First-principles data

formula & method & result \\
\hline
perovskite scandium chromite & r2SCAN & shear modulus 107 GPa; Young's modulus 276 GPa \\
hexagonal tricopper phosphide(20-21) surface & r2SCAN+rVV10 & surface energy 1.19 J/m² \\